DFT results

Calculations on Sr2Ir in C2/m with r2SCAN-L yield a formation enthalpy of -0.21 eV atom⁻¹.

Calculations on MnPdPtNi in Pmmm, orthorhombic with PBEsol (remark: doubtful) yield a magnetic moment per atom of 1.16 μB per atom.

Calculations on SrCF in C2/m, monoclinic (-1.5% biaxial strain in the (001) plane) with HSE06 yield a length of lattice vector a of 7.113 Å, a cell length b of 4.050 Å, a unit-cell parameter c of 7.346 Å, a density ρ of 3.740 g cm⁻³, an average nearest-neighbour interatomic distance of 2.083 Å and a shortest C–neighbor distance in the first coordination shell of 1.247 Å.

With B1WC, we obtain for C14H16Cl2N2O6 in P-1, triclinic a calculated minimum direct band gap of 2.573 eV.

With PBEsol, we obtain for SrNbNO2 in P4mm, tetragonal a transverse sound velocity v_t of the polycrystalline aggregate of 3.336 km s⁻¹ and a Debye temperature derived from elastic moduli of 463.1 K.

With MACE-MPA-0 (machine-learned potential), we obtain for Ir5Ni2Si2Ge2 in P3m1, trigonal a volume per atom of 14.1 Å³/atom.

With SCAN+rVV10, we obtain for NbVIr10 in C2/m, monoclinic a density of states within about 0.4 eV of the Fermi energy of 0.631 states/eV per atom.

With PET-OMat-S (machine-learned potential), we obtain for Cd2Zn5S5Se2 in R3m a compression modulus of 59 GPa.

Calculations on BeCu3Te4 in P-43m, cubic with SevenNet-0 (machine-learned potential) yield a formation enthalpy of -0.12 eV atom⁻¹.

With MS0, we obtain for MgAgAlSe3 in Cm, monoclinic (-3% uniaxial strain along [010], other dimensions held) an electron effective mass m* of 0.19 m0.

Calculations on SnSi3C2Ge2 in Cm, monoclinic with r²SCAN yield a calculated band-gap energy of 0.00 eV.

Calculations on Rh6PdCu in C2/m, monoclinic (+0.75% biaxial strain in the (001) plane) with HISS yield a calculated band-gap energy of 0.00 eV.

With r²SCAN, we obtain for Li2MnCl4 in I-42m, tetragonal an electron effective mass m* of 2.39 m0.

Calculations on Hg2Zn3S2Se3 in Imm2 with B3LYP yield a volume per atom of 25.3 Å³/atom.

With r²SCAN, we obtain for H4PbAsCl3 in R3, rhombohedral a direction-averaged hole mass m_h (harmonic mean) of 0.225 m0.

Calculations on CN in Pnnm with r²SCAN yield a Debye temperature derived from elastic moduli of 1777 K.